Computed values

Crystal & Space group & System & Method & Result \\
\hline
Zr3SiO8 & #215 & under uniaxial strain of +3.6% in the [110] direction, other dimensions fixed & r2SCAN & mean NN distance 1.914 Å; shortest Zr–neighbor distance in the first coordination shell 2.072 Å; longest Zr bond length in the first coordination shell 2.114 Å \\
HfZrSn2Te8 & - & two-dimensional crystal, in-plane ε_xx = ε_yy = -0.75% & r2SCAN & mean NN distance 2.897 Å; thickness between the outermost atoms 3.643 Å; shortest Hf–neighbor distance in the first coordination shell 2.850 Å; longest Hf bond length in the first coordination shell 2.937 Å \\
Ca2GaPb & Amm2 & on the lattice of Ca2GaSn & PBEsol & mean NN distance 2.981 Å; average of the 2 shortest interatomic distances from the Pb site 2.800 Å \\
InGaO3 & #148 & under uniaxial strain of -4.5% in the [11-20] direction, other dimensions fixed & PBE & mean NN distance 1.973 Å; shortest In–neighbor distance in the first coordination shell 2.086 Å; longest In bond length in the first coordination shell 2.308 Å \\
BiCoO3 & #161 & +2% equibiaxial strain in (0001), other strain components zero & PBEsol & mean NN distance 2.034 Å; shortest Co–neighbor distance in the first coordination shell 1.953 Å; longest Co bond length in the first coordination shell 1.983 Å \\
CoPdSi2 & P21/m & +2.4% shear strain between [100] and [010] & PBE & mean NN distance 2.321 Å; shortest Pd–neighbor distance in the first coordination shell 2.438 Å; longest Pd bond length in the first coordination shell 2.900 Å \\
Co2Rh & #140 & at the lattice parameters of Co2Cu & PBEsol & mean NN distance 2.167 Å; average of the 10 shortest interatomic distances from the Rh site 2.378 Å \\
ScBiAl2O6 & #146 & at the lattice parameters of ScBiFe2O6 & PBE & mean NN distance 1.981 Å; average of the 3 shortest interatomic distances from the Al site 1.914 Å \\
MgCd2S2Se & #156 & -2.4% equibiaxial strain in (11-20), other strain components zero & PBEsol & mean NN distance 2.465 Å; shortest Cd–neighbor distance in the first coordination shell 2.486 Å; longest Cd bond length in the first coordination shell 2.590 Å \\
SrCd2Si2 & #164 & at the lattice parameters of SrAl2Si2 & r2SCAN & mean NN distance 2.681 Å; average of the 4 shortest interatomic distances from the Cd site 2.609 Å \\
Nb2V2CN3 & Imm2 & +3% uniaxial strain along [001], other dimensions held & r2SCAN & mean NN distance 2.138 Å; shortest Nb–neighbor distance in the first coordination shell 2.151 Å; longest Nb bond length in the first coordination shell 2.244 Å \\
VPtS2Se2 & #6 & at the lattice parameters of SnPtS2Se2 & PBE+D3(BJ) & mean NN distance 2.442 Å; average of the 6 shortest interatomic distances from the V site 2.503 Å \\